Computed values

Task: estimate the PBEsol result for the (001) surface of Ba2Au (Fd-3m) (9.9 Å film).
Answer: E$_{surf}$ 0.37 J m⁻²

Q: What does HSE06 give for the (11$\bar{2}$0) facet of CuNiCo$_{2}$ (#156) (6.2 Å thin film) (remark: doubtful: it includes the strain energy of another functional's geometry)?
A: The E$_{surf}$ is 1.51 J m⁻².

Task: estimate the HISS result for the (100) facet of Pd$_{2}$NpSi$_{2}$ (#139) (4.0 Å thin film) (remark: not the ground state; doubtful: it includes the strain energy of another functional's geometry).
Answer: E$_{surf}$ 1.53 J m⁻²

Q: What does PBEsol give for the (101) surface of Hf2PdCu2 (P4/mbm) (12.3 Å film)?
A: The E$_{surf}$ is 2.04 J m⁻².

Task: estimate the PET-OMAD-S (machine-learned potential) result for the (010) facet of Cd$_{2}$MgS$_{3}$ (#36) (7.1 Å thin film).
Answer: E$_{surf}$ 0.43 J m⁻²

Task: estimate the r²SCAN result for the (010) surface of ZnVO3 (Cmcm) (20.3 Å film).
Answer: E$_{surf}$ 0.81 J m⁻²

Task: estimate the r²SCAN result for the (110) surface of Sr2AgZn (P4/mmm) (10.9 Å film).
Answer: E$_{surf}$ 0.57 J m⁻²

Q: What does MACE-MPA-0 (machine-learned potential) give for the (001) facet of MoZnO$_{4}$ (#13) (4.9 Å thin film)?
A: The E$_{surf}$ is 0.36 J m⁻².

Q: What does r2SCAN+SOC give for the (110) surface of Au4Ag (C2/m) (10.3 Å film) (remark: doubtful: it includes the strain energy of another functional's geometry)?
A: The E$_{surf}$ is 1.16 J m⁻².

Task: estimate the PBEsol result for the (10$\bar{1}$0) facet of Pt$_{3}$Rh (#166) (7.9 Å thin film).
Answer: E$_{surf}$ 2.24 J m⁻²

Q: What does PBEsol give for the (001) Cu2ZrSSeTe surface (C2/m) (21.1 Å film)?
A: The E$_{surf}$ is 0.43 J m⁻².

Q: What does PBEsol give for the (100) facet of MoTi (#59) (11.1 Å thin film)?
A: The E$_{surf}$ is 2.48 J m⁻².

Task: estimate the HSE06 result for the (010) facet of ZnBe$_{2}$Se$_{3}$ (#9) (5.6 Å thin film).
Answer: E$_{surf}$ 0.48 J m⁻²

Q: What does PBEsol give for the (100) facet of FeSnMgF$_{6}$ (#5) (10.5 Å thin film)?
A: The E$_{surf}$ is 0.36 J m⁻².

Q: What does r2SCAN+rVV10 give for the (010) facet of GaInSc$_{3}$N$_{5}$ (#44) (6.8 Å thin film)?
A: The E$_{surf}$ is 1.35 J m⁻².

Q: What does r2SCAN-L give for the (100) facet of MoTiSi$_{4}$ (#12) (13.5 Å thin film) (remark: doubtful: it includes the strain energy of another functional's geometry)?
A: The E$_{surf}$ is 1.20 J m⁻².

Q: What does HSE06 give for the (110) facet of FeRuZrSc (#216) (11.1 Å thin film) (remark: doubtful: it includes the strain energy of another functional's geometry)?
A: The E$_{surf}$ is 1.43 J m⁻².

Task: estimate the PBEsol result for the (001) facet of Pb$_{4}$SSe$_{2}$Te (#12) (14.2 Å thin film).
Answer: E$_{surf}$ 0.48 J m⁻²

Task: estimate the HSE06 result for the (010) facet of SnGeTe$_{2}$ (#8) (10.7 Å thin film) (remark: doubtful: it includes the strain energy of another functional's geometry).
Answer: E$_{surf}$ 0.25 J m⁻²

Task: estimate the HSE06 result for the (010) facet of CdSbO$_{2}$Cl (#11) (10.0 Å thin film).
Answer: E$_{surf}$ 0.44 J m⁻²

Q: What does PET-OMAD-S (machine-learned potential) give for the (100) facet of MgRbSb (#129) (17.0 Å thin film)?
A: The E$_{surf}$ is 0.43 J m⁻².

Q: What does HSE06 give for the (101) facet of YB$_{2}$C$_{2}$ (#140) (6.4 Å thin film) (remark: doubtful: it includes the strain energy of another functional's geometry)?
A: The E$_{surf}$ is 1.85 J m⁻².

Q: What does r2SCAN+rVV10 give for the (10$\bar{1}$0) facet of NiPtY (#189) (5.9 Å thin film) (remark: doubtful: it includes the strain energy of another functional's geometry)?
A: The E$_{surf}$ is 1.96 J m⁻².

Task: estimate the r2SCAN+rVV10+SOC result for the (110) facet of ZnZr$_{5}$ (#123) (6.7 Å thin film) (remark: doubtful: it includes the strain energy of another functional's geometry).
Answer: E$_{surf}$ 1.76 J m⁻²